Within r2SCAN+rVV10, K6PtAs2 [R-3m] is found to have a wavelength of the dip in R(λ) of 660 nm and a reflectance at the dip of 22 %.